{"formula": "LaMgPd2", "sg": "Pmmn", "xc": "r2SCAN", "Mg–Pd nearest-neighbor distance [Å]": 2.69, "La–Pd nearest-neighbor distance [Å]": 3.10}
{"formula": "elpasolite CrKRb2F6", "xc": "r2SCAN+U", "average Bader volume per Rb atom [Å^3]": 26.4, "average Bader volume per K atom [Å^3]": 17.2, "average Bader volume per Cr atom [Å^3]": 7.4, "average Bader volume per F atom [Å^3]": 15.6}